DFT results

Calculations on the reaction Ru(Me-amd)2(CO)2(g) + 5 CH3CH(CH3)OH(g) → Ru(s) + 5 CH3C(CH3)O(g) + 2 CH2CO(g) + 2 N2(g) + 6 CH4(g) (Me-amd: N,N'-dimethylacetamidinate) with optB88-vdW//rev-vdW-DF2 (remark: this method missed its lab check, putting depositions too far uphill) yield an electronic reaction energy of 1.43 eV, a reaction free energy with each gas at 1 bar (200 °C) of -6.11 eV, a reaction free energy with each gas at 1 bar (300 °C) of -7.46 eV and a reaction free energy with each gas at 1 bar (400 °C) of -8.81 eV.